Calculated properties

compound & theory & remark & result \\
\hline
NaLuS2 (10-14) grown on In2S3 (001) & r²SCAN+rVV10 with HSE06 band edges & - & valence band step from In2S3 to NaLuS2 0.13 eV; conduction band step from In2S3 to NaLuS2 1.44 eV \\
CdZnTe2 (100) [zincblende (110)] grown on AgAlTe2 (110), coincidence cell 4 & r²SCAN+rVV10 with HSE06 band edges & this method missed its lab check & valence band step from AgAlTe2 to CdZnTe2 0.12 eV; conduction band step from AgAlTe2 to CdZnTe2 -0.32 eV \\
P-43m Cu3VSe4(110) on Fm-3m CeO2(110) & r²SCAN+rVV10 with HSE06 band edges & - & valence band step from CeO2 to Cu3VSe4 2.12 eV; conduction band step from CeO2 to Cu3VSe4 0.34 eV \\
LaP (100) grown on CsBr (100) & r²SCAN+rVV10 with HSE06 band edges & - & valence band step from CsBr to LaP 3.73 eV; conduction band step from CsBr to LaP -1.76 eV \\
KHoS2 (10-14) grown on PbS (110) & r²SCAN+rVV10 with HSE06 band edges & 4f levels left out & valence band step from PbS to KHoS2 -1.10 eV \\
I-42d MgSiAs2(001) on F-43m InP(100), fit 2 & r²SCAN+rVV10 & not checked against measurements & valence band step from InP to MgSiAs2 0.07 eV; conduction band step from InP to MgSiAs2 0.46 eV \\
I-42m Cu2HgSiTe4(103) on Pnnm InS(101) & r²SCAN+rVV10 with HSE06 band edges & - & valence band step from InS to Cu2HgSiTe4 0.80 eV; conduction band step from InS to Cu2HgSiTe4 -0.40 eV \\
CdTe (110) grown on LiO (10-12) & r²SCAN+rVV10 with HSE06 band edges & - & valence band step from LiO to CdTe 1.48 eV; conduction band step from LiO to CdTe -1.59 eV \\
HfSiO4 (101) grown on t-HfO2 (100) & r²SCAN+rVV10 with HSE06 band edges & - & valence band step from HfO2 to HfSiO4 -0.03 eV; conduction band step from HfO2 to HfSiO4 0.95 eV \\
hexagonal BN (0001) grown on BiOBr (001) & r²SCAN+rVV10 with HSE06 band edges & - & valence band step from BiOBr to BN 1.42 eV \\
Cmc21 Rb2S3(110) on Fd-3m Si(111) & r²SCAN+rVV10 with HSE06 band edges & - & valence band step from Si to Rb2S3 -0.78 eV; conduction band step from Si to Rb2S3 0.50 eV \\
InPO4 (001) grown on K2SiF6 (110) & r²SCAN+rVV10 with HSE06 band edges & - & valence band step from K2SiF6 to InPO4 3.24 eV; conduction band step from K2SiF6 to InPO4 -2.43 eV \\
ZnGeP2 (110) grown on TbNiSb (110) & r²SCAN+rVV10 with HSE06 band edges & 4f levels left out & valence band step from TbNiSb to ZnGeP2 -0.50 eV; conduction band step from TbNiSb to ZnGeP2 0.92 eV \\
BaHCl (001) grown on GaAs (110) & r²SCAN+rVV10 with HSE06 band edges & - & valence band step from GaAs to BaHCl -1.34 eV; conduction band step from GaAs to BaHCl 1.79 eV \\
CaWO4 (001) grown on LaBO3 (101) & r²SCAN+rVV10 with HSE06 band edges & - & valence band step from LaBO3 to CaWO4 -0.51 eV; conduction band step from LaBO3 to CaWO4 -1.66 eV \\
BaS3 (001) grown on SrZrN2 (10-14) & r²SCAN+rVV10 with HSE06 band edges & - & valence band step from SrZrN2 to BaS3 -1.15 eV; conduction band step from SrZrN2 to BaS3 0.16 eV \\
NdAlO3 (10-14) grown on CdZnTe2 (100) [zincblende (110)] & r²SCAN+rVV10 with HSE06 band edges & 4f levels left out & valence band step from CdZnTe2 to NdAlO3 -3.00 eV; conduction band step from CdZnTe2 to NdAlO3 1.15 eV \\
F-43m GaAs(110) on Fm-3m CaF2(110) & r²SCAN+rVV10 with HSE06 band edges & - & valence band step from CaF2 to GaAs 6.35 eV; conduction band step from CaF2 to GaAs -1.84 eV \\
ZnSiAs2 (100) grown on GaAs (100), coincidence cell 2 & HSE06 & not checked against measurements & valence band step from GaAs to ZnSiAs2 -0.13 eV; conduction band step from GaAs to ZnSiAs2 0.23 eV \\
Bi2O2Se (112) grown on Ca2GeO4 (100) & r²SCAN+rVV10 with HSE06 band edges & - & valence band step from Ca2GeO4 to Bi2O2Se 1.97 eV \\
I41/amd TiO2(112) on I41/a SrMoO4(001) & r²SCAN+rVV10 with HSE06 band edges & - & valence band step from SrMoO4 to TiO2 0.85 eV; conduction band step from SrMoO4 to TiO2 -0.74 eV \\
AlInN2 (100) [wurtzite (11-20)] grown on SrBi2Ta2O9 (100) & r²SCAN+rVV10 with HSE06 band edges & - & valence band step from SrBi2Ta2O9 to AlInN2 0.95 eV; conduction band step from SrBi2Ta2O9 to AlInN2 -0.27 eV \\
AlGaAs2 (112) [zincblende (110)] grown on Na3OCl (110) & r²SCAN+rVV10 with HSE06 band edges & - & valence band step from Na3OCl to AlGaAs2 -0.45 eV; conduction band step from Na3OCl to AlGaAs2 -2.36 eV \\
CaMg2N2 (0001) grown on ZrGeO4 (112) & r²SCAN+rVV10 with HSE06 band edges & - & valence band step from ZrGeO4 to CaMg2N2 2.51 eV; conduction band step from ZrGeO4 to CaMg2N2 -0.01 eV \\